Calculated properties

Σ3 (112)[1-10] symmetric tilt CSL boundary in CsCl-type RuAl with Ru substituted by P, most favorable segregation site, 1 solute per 0.87 nm² by DFT (r2SCAN) (remark: the host has moments that may be an artifact) -> shortest P–Ru interatomic distance involving the solute 2.46 Å, shortest P–Al interatomic distance involving the solute 2.57 Å, net Bader charge of the P solute -1.12 e, Voronoi cell volume of the P solute 13.8 Å^3